{"compound": "reaction Ir(MeCp)(chd)* → Ir(cyclo[C(CH2)CHCHCHCH])(chd)* + H* on Ir(211) precovered with 7.7 CO per nm²", "system": "1.82 nm² cell, chd: 1,3-cyclohexadiene", "method": "rev-vdW-DF2", "remark": "this method missed its lab check on clean surfaces' barriers; an adsorbate's ring lies on the surface, and has nearly left its metal", "barrier height from the adsorbed reactant to the transition state [eV]": 0.49}
{"compound": "dissociation of adsorbed SiH₂Cl₂ into adsorbed SiHCl₂ and adsorbed H on the Si-terminated (111) surface of CoSi₂ precovered with 4.0 cyclopentadienyl (Cp) per nm²", "system": "1.49 nm² cell", "method": "RPBE//rev-vdW-DF2", "remark": "the layer has a lower arrangement that the search missed; the layer rearranges into a higher form than its reference, and a lower one may exist; the reactant is unbound in this method, so this means little", "barrier height from the adsorbed reactant to the transition state [eV]": 1.77}
{"compound": "the reaction Mo(C6H6)2* → Mo(C6H6)* + C6H6* on Mo/N-terminated β-Mo2N(001)", "method": "r²SCAN+rVV10//rev-vdW-DF2", "remark": "the same calculation in rev-vdW-DF2 missed its lab check; an adsorbed state has a lower form, perhaps behind a barrier; the path may rise further; a lower path, on which other bonds change too, may exist; only an estimate, as no saddle converged", "barrier height from the adsorbed reactant to the transition state [eV]": 1.27}
{"compound": "CCCC(C)O* → CCCCC* + O* step on a θ-CuAl₂(101) slab with mixed Al/Cu termination", "method": "r²SCAN+rVV10//rev-vdW-DF2", "remark": "the same calculation in rev-vdW-DF2 missed its lab check; the surface itself rearranges", "barrier height from the adsorbed reactant to the transition state [eV]": 0.89}
{"compound": "reaction Rh(EtCp)(cod)* → Rh(cod)* + (EtCp)* on Rh(211) precovered with 1.1 (EtCp) per nm²", "system": "1.78 nm² cell, cod: 1,5-cyclooctadiene", "method": "optB88-vdW//rev-vdW-DF2", "remark": "the same calculation in rev-vdW-DF2 missed its lab check on clean surfaces' barriers; an adsorbate's ring lies on the surface, and has nearly left its metal", "barrier height from the adsorbed reactant to the transition state [eV]": 0.36}
{"compound": "reaction Si3H8* → SiH3SiHSiH3* + H* on Si-terminated MnP-type RhSi(011) (axes b < a < c) precovered with 4.4 CH2CHCH2 per nm²", "system": "1.58 nm² cell", "method": "rev-vdW-DF2", "remark": "this method missed its lab check on clean surfaces' barriers; the saddle has no imaginary mode on a rigid slab; the barrier may be too low, as DFT didn't follow the whole path", "barrier height from the adsorbed reactant to the transition state [eV]": 1.26, "TS energy vs. gas-phase reactant [eV]": 0.82}
{"compound": "elementary step CH₂CH(CH₂)N* + * → CH₂CHCH₂* + N* on NiAl(100) with Al termination", "method": "r²SCAN+rVV10//rev-vdW-DF2", "remark": "the same calculation in rev-vdW-DF2 missed its lab check", "barrier height from the adsorbed reactant to the transition state [eV]": 1.12}
{"compound": "surface reaction HCN(a) → CH(a) + N(a) on the Si termination of NbSi₂(101̄2) in the presence of 3.9 preadsorbed Si atoms per nm²", "system": "1.53 nm² cell", "method": "optB88-vdW//rev-vdW-DF2", "remark": "the same calculation in rev-vdW-DF2 missed its lab check on clean surfaces' barriers; the search may have missed a lower arrangement of the layer", "barrier height from the adsorbed reactant to the transition state [eV]": 1.12, "TS energy vs. gas-phase reactant [eV]": -0.49}
{"compound": "reaction CH* → C* + H* on Al/Cu-terminated η2-CuAl(001) (axes b < c < a)", "method": "r²SCAN+rVV10//rev-vdW-DF2", "remark": "the same calculation in rev-vdW-DF2 missed its lab check", "barrier height from the adsorbed reactant to the transition state [eV]": 2.23}
{"compound": "the reaction CF4* → CF3* + F* on Pt(111)", "method": "rev-vdW-DF2", "remark": "this method missed its lab check; the program warned about an electronic state", "barrier height from the adsorbed reactant to the transition state [eV]": 2.53, "TS energy vs. gas-phase reactant [eV]": 2.37}
{"compound": "ethyl-to-ethylidene step CpRu(CO)2Et* → CpRu(CO)2(CHCH3)* + H* on Ru(0001) with a precoverage of 7.5 NH per square nanometre", "system": "1.59 nm² cell", "method": "RPBE//rev-vdW-DF2", "remark": "the layer has a lower arrangement that the search missed; only an estimate, as no saddle converged; the reactant is unbound in this method, so this means little", "barrier height from the adsorbed reactant to the transition state [eV]": 1.03}
{"compound": "Hf(CH₃O)(a) → Hf(a) + CH₃O(a) on the (100) face of HfN exposing both Hf and N", "method": "rev-vdW-DF2", "remark": "this method missed its lab check", "barrier height from the adsorbed reactant to the transition state [eV]": 1.35}
{"compound": "surface reaction CH₃CH₂OH_ads → CH₃CH₂O_ads + H_ads on Mo(110) with 3.6 × 10¹⁴ cm⁻² of preadsorbed PF₃", "system": "1.12 nm² cell", "method": "r²SCAN+rVV10//rev-vdW-DF2", "remark": "the same calculation in rev-vdW-DF2 missed its lab check on clean surfaces' barriers", "barrier height from the adsorbed reactant to the transition state [eV]": 0.26, "reverse Ea relative to isolated adsorbed products [eV]": 1.86, "ETS(covered) − ETS(clean), both relative to the gas phase [eV]": -0.21}
{"compound": "splitting of surface-bound Ta(CH₃OH)(CH₃O)₃(NH₂) into surface-bound Ta(CH₃O)₃(NH₂) and CH₃OH on the nitrogen-terminated (101̄1) face of the epsilon phase of TaN", "method": "RPBE//rev-vdW-DF2", "barrier height from the adsorbed reactant to the transition state [eV]": 0.31}
{"compound": "reaction SiH3CH3* → SiH2CH3* + H* on Si-terminated tetragonal MoSi2(112) precovered with 3.6 (Cp) per nm²", "system": "1.65 nm² cell", "method": "r²SCAN+rVV10//rev-vdW-DF2", "remark": "the same calculation in rev-vdW-DF2 missed its lab check on clean surfaces' barriers; the layer rearranges into a higher form than its reference, and a lower one may exist; the search may have missed a lower arrangement of the layer", "barrier height from the adsorbed reactant to the transition state [eV]": 1.04, "reverse Ea relative to isolated adsorbed products [eV]": 1.29, "TS energy vs. gas-phase reactant [eV]": 0.73}
{"compound": "dissociation of adsorbed Al(CH₃)Cl₂ into adsorbed AlCl₂ and CH₃ on the Al-terminated (110) surface of D0₂₃ ZrAl₃", "method": "optB88-vdW//rev-vdW-DF2", "remark": "the same calculation in rev-vdW-DF2 missed its lab check", "barrier height from the adsorbed reactant to the transition state [eV]": 0.34, "TS energy vs. gas-phase reactant [eV]": -1.57}
{"compound": "the reaction AlI3* → AlI2* + I* on Al/Ir-terminated IrAl(110) precovered with 2.9 CH2CHCH2 per nm²", "system": "1.02 nm² cell", "method": "r²SCAN+rVV10//rev-vdW-DF2", "remark": "the same calculation in rev-vdW-DF2 missed its lab check on clean surfaces' barriers; the saddle has no imaginary mode on a rigid slab", "barrier height from the adsorbed reactant to the transition state [eV]": 0.25, "TS energy vs. gas-phase reactant [eV]": -2.70, "ETS(covered) − ETS(clean), both relative to the gas phase [eV]": 0.90}
{"compound": "the reaction Al(N(CH3)2)Cl* → Al(N(CH3)2)* + Cl* on Al-terminated Ni2Al3(10-11)", "method": "optB88-vdW//rev-vdW-DF2", "remark": "the same calculation in rev-vdW-DF2 missed its lab check", "barrier height from the adsorbed reactant to the transition state [eV]": 0.46}
{"compound": "the reaction Ni(tmeda)Cl2* → Ni(tmeda)Cl* + Cl* on Ni/Si-terminated NiSi(111) precovered with 2.6 H per nm²", "system": "1.54 nm² cell, tmeda: tetramethylethylenediamine", "method": "optB88-vdW//rev-vdW-DF2", "remark": "the same calculation in rev-vdW-DF2 missed its lab check on clean surfaces' barriers; an adsorbed state may be short-lived", "barrier height from the adsorbed reactant to the transition state [eV]": 0.15}
{"compound": "WOCl₄* dissociation to WOCl₃* + Cl* over Si-precovered, Si-terminated tetragonal WSi₂(112) (14.5 adatoms/nm²)", "system": "1.24 nm² cell", "method": "RPBE//rev-vdW-DF2", "remark": "the surface itself rearranges; the layer rearranges into a lower form than its reference; the search may have missed a lower arrangement of the layer; the barrier may be too low, as DFT didn't follow the whole path", "barrier height from the adsorbed reactant to the transition state [eV]": 0.06, "reverse Ea relative to isolated adsorbed products [eV]": 1.53}
{"compound": "the reaction SiH3N(CH3)2* → N(CH3)2* + SiH3* on Si-terminated HfSi(210) (axes b < c < a)", "method": "optB88-vdW//rev-vdW-DF2", "remark": "the same calculation in rev-vdW-DF2 missed its lab check", "barrier height from the adsorbed reactant to the transition state [eV]": 0.63, "TS energy vs. gas-phase reactant [eV]": -1.13}
{"compound": "reaction Ru(cyclo[CH2CHCHCHCHCH])* → Ru* + cyclo[CH2CHCHCHCHCH]* on Ru/Si-terminated CsCl-type RuSi(110) precovered with 14.4 Si per nm²", "system": "0.97 nm² cell", "method": "r²SCAN+rVV10//rev-vdW-DF2", "remark": "the same calculation in rev-vdW-DF2 missed its lab check on clean surfaces' barriers; only an estimate, as no saddle converged", "barrier height from the adsorbed reactant to the transition state [eV]": 2.46, "reverse Ea relative to isolated adsorbed products [eV]": 2.42, "ETS(covered) − ETS(clean), both relative to the gas phase [eV]": -0.51}
{"compound": "the reaction CH4* → CH3* + H* on Al/Rh-terminated RhAl(110) precovered with 7.9 CH3 per nm²", "system": "1.01 nm² cell", "method": "rev-vdW-DF2", "remark": "this method missed its lab check on clean surfaces' barriers", "barrier height from the adsorbed reactant to the transition state [eV]": 1.94, "reverse Ea relative to isolated adsorbed products [eV]": 0.48, "TS energy vs. gas-phase reactant [eV]": 1.82, "ETS(covered) − ETS(clean), both relative to the gas phase [eV]": 1.13}